Computed values

[CCSD(T)//ωB97X-D3(BJ)] dissociative attachment process e + PbOCl → O + PbCl⁻ in the gas phase (remark: not checked against measurements): thermochemical threshold energy at 0 K = 1.37 eV
[r²SCAN-D4//ωB97X-D3(BJ)] gas-phase dissociative electron attachment e⁻ + LaMe → La⁻ + CH3 (remark: not checked against measurements; an atom's spin-orbit lowering may be too small): thermochemical threshold energy at 0 K = 2.05 eV
[CCSD(T)//ωB97X-D3(BJ)] reaction WF2Cl(g) + e⁻ → WF2(g) + Cl⁻(g) (remark: not checked against measurements; a ground state's spin is unsure): thermochemical threshold energy at 0 K = 0.36 eV
[CCSD(T)//ωB97X-D3(BJ)] gas-phase dissociative electron attachment e⁻ + SiEt2Cl2 → SiEt2Cl + Cl⁻ (remark: not checked against measurements): thermochemical threshold energy at 0 K = 1.43 eV
[CCSD(T)//ωB97X-D3(BJ)] polar dissociation of an isolated TaO(NH2) molecule to TaO⁺ and NH2⁻ by electron impact (remark: not checked against measurements): thermochemical threshold energy at 0 K = 11.32 eV
[B2GP-PLYP-D3(BJ)//ωB97X-D3(BJ)] the gas-phase ion-pair formation e⁻ + AsH(iPr) → AsH⁻ + iPr⁺ + e⁻ (remark: not checked against measurements): thermochemical threshold energy at 0 K = 8.63 eV
[r²SCAN-D4//ωB97X-D3(BJ)] gas-phase dissociative electron attachment e⁻ + MoCp(OH)2 → MoCp(OH) + OH⁻ (remark: not checked against measurements; a ground state's spin is unsure): thermochemical threshold energy at 0 K = 2.11 eV
[PBE0-D3(BJ)//ωB97X-D3(BJ)] the gas-phase dissociative electron attachment e⁻ + InCl(OMe) → In(OMe)⁻ + Cl (remark: not checked against measurements): thermochemical threshold energy at 0 K = 1.86 eV